Calculated properties

r2SCAN+rVV10 run on AlPd₁₂Mg₃ (space group P4/mmm), neutral Pd vacancy defect (site 5 of 5), vs. pure elements, 32 atoms/cell finished: formation energy = 1.24 eV